Calculated properties

Ti3Fe5RuSi2Ge in Cm | HSE06 hybrid DFT | calculated E$_{gap}$: 1.7 eV
ScPtGa in Pnma | HISS+SOC | D(E) averaged from about 0.4 eV below to about 0.4 eV above E$_{F}$: 0.315 states/eV per atom
LaYAgAl in P4mm, substitutional In impurity at the Al site (InAl), substitution level 1/8 | TM (remark: doubtful: it includes the strain energy of another functional's geometry) | substitution energy E$_{sub}$: -0.3 eV
Be$_{2}$Zn$_{3}$Se$_{5}$ in R3m | MACE-MPA-0 (machine-learned potential) | average volume per atom: 21 Å³/atom
KGdPdO$_{3}$ in C2/m, neutral missing O atom (VO) (next to 1 Pd), periodic cell with 36 atoms | r2SCAN meta-GGA | calculated widest DOS gap near the Fermi level E$_{F}$: 0.774 eV | calculated energy of the lowest unoccupied state relative to the highest occupied state: 0.774 eV
AgAlTe$_{2}$ in I$\bar{4}$2d, substitutional Zr impurity at the Al site (ZrAl), substitution level 1/10 | GGA-PBEsol | M$_{tot}$ per cell: 1 μ_B | maximum spin magnetic moment on a single atom: 0.567 μ_B
ZrNbTe4 in P-3m1, Cr substituting for Nb, 1 in 4 | HSE06 hybrid DFT | D(E) averaged from about 0.4 eV below to about 0.4 eV above E$_{F}$: 0.237 states/eV per atom | spin polarization near the Fermi level: 23.80 % | M$_{tot}$ per cell: 4.948 μ_B | maximum spin magnetic moment on a single atom: 3.470 μ_B
La$_{4}$Zn$_{4}$Si$_{3}$Ge in C2 | MACE-MPA-0 (machine-learned potential) | formation energy from the elements: -0.6 eV atom⁻¹